Computed values

Ac4AsSe3 (space group Pm-3m) / r2SCAN / G 35 GPa / elastic modulus (E) 89 GPa
orthorhombic CaCoRuSi2 (space group Cmme, No. 67) / r2SCAN / G 75 GPa / elastic modulus (E) 186 GPa
CsRbW3Tc3Sb3Se3 (space group P21/m) / r2SCAN+rVV10 / G 17 GPa / elastic modulus (E) 44 GPa
trigonal Y23Ir20 (space group P-3m1, No. 164) / r2SCAN / G 48 GPa / elastic modulus (E) 125 GPa
tetragonal InV2O4 (space group I41/amd, No. 141) / r2SCAN / G 42 GPa / elastic modulus (E) 118 GPa
tetragonal YCuOTe (space group P4/nmm, No. 129) / r2SCAN / G 31 GPa / elastic modulus (E) 83 GPa
cubic MgZr3N4 (space group Pm-3m, No. 221) / r2SCAN / G 176 GPa / elastic modulus (E) 426 GPa
orthorhombic Zn3IO5F3 (space group Cmmm, No. 65) / r2SCAN+rVV10 / G 53 GPa / elastic modulus (E) 142 GPa
tetragonal CsYTi2O6 (space group P4/mmm, No. 123) / r2SCAN+rVV10 / G 50 GPa / elastic modulus (E) 125 GPa
corundum-type In2O3 (space group R-3c) / r2SCAN / G 68 GPa / elastic modulus (E) 182 GPa [measured: In2O3 (phase not stated): Young's modulus 160.03 GPa (film, 298 K, crystallised by plasma bombardment at -800 V bias, on glass, 30 nm indentation depth, nanoindentation)]
orthorhombic Pd3Cu2Au4Sn (space group Cmmm, No. 65) / r2SCAN+rVV10 / G 44 GPa / elastic modulus (E) 122 GPa
Mn2Pt2Cu3 (space group C2/m) / r2SCAN / G 60 GPa / elastic modulus (E) 161 GPa
trigonal Cs2BeSiH6 (space group P3m1, No. 156) / r2SCAN / G 5 GPa / elastic modulus (E) 13 GPa
cubic Ca3MgO (space group Pm-3m, No. 221) / r2SCAN / G 25 GPa / elastic modulus (E) 63 GPa
monoclinic Ni2IrPt2Cu9Ga2 (space group P2/m, No. 10) / r2SCAN+rVV10 / G 66 GPa / elastic modulus (E) 177 GPa
triclinic Zn8FeGa3O9N3 (space group P1, No. 1) / r2SCAN / G 52 GPa / elastic modulus (E) 140 GPa
rhombohedral PaB2C (space group R-3m, No. 166) / r2SCAN / G 136 GPa / elastic modulus (E) 335 GPa
Ti5N4 (space group P-1) / r2SCAN / G 147 GPa / elastic modulus (E) 368 GPa [measured: TiN0.8 (alloy, Fm-3m): Young's modulus 408 GPa (film, 298 K, approximate composition, 5 um magnetron-sputtered coating on steel, nanoindentation)]
monoclinic LiCuO2 (space group P21/c, No. 14) / r2SCAN+U / G 57 GPa / elastic modulus (E) 141 GPa
Mg2AlGe2P5 (space group I-4) / r2SCAN / G 38 GPa / elastic modulus (E) 98 GPa
tetragonal CaSmNi2Ga2 (space group P4mm, No. 99) / r2SCAN / G 34 GPa / elastic modulus (E) 86 GPa
tetragonal ZnBe(CN2)2 (space group I-42d, No. 122) / r2SCAN / G 29 GPa / elastic modulus (E) 79 GPa
cubic Ag3TeBr (space group P213, No. 198) / r2SCAN+rVV10 / G 4 GPa / elastic modulus (E) 13 GPa
FeGa (space group Pnma) / r2SCAN / G 34 GPa / elastic modulus (E) 94 GPa
hexagonal ThCo2Be3Al6 (space group P6/mmm, No. 191) / r2SCAN / G 65 GPa / elastic modulus (E) 164 GPa
MnSb2O4 (space group P42/mbc) / r2SCAN+U / G 17 GPa / elastic modulus (E) 46 GPa
orthorhombic ordered Ga0.5Al0.5N (space group Cmmm, No. 65) / r2SCAN / G 101 GPa / elastic modulus (E) 257 GPa
orthorhombic TiMo2Ga2B4 (space group Immm, No. 71) / r2SCAN / G 165 GPa / elastic modulus (E) 400 GPa
triclinic KMg2RhSb3O11(OH) (space group P-1, No. 2) / r2SCAN / G 52 GPa / elastic modulus (E) 133 GPa
rhombohedral RuIr3 (space group R-3m, No. 166) / r2SCAN / G 242 GPa / elastic modulus (E) 597 GPa
CsCl-type nickel beryllide / r2SCAN / G 70 GPa / elastic modulus (E) 188 GPa [measured: Young's modulus 186 GPa (B2)]
tetragonal ordered Hf0.5Ti0.5Tl (space group I4/mmm, No. 139) / r2SCAN / G 43.8 GPa / elastic modulus (E) 114 GPa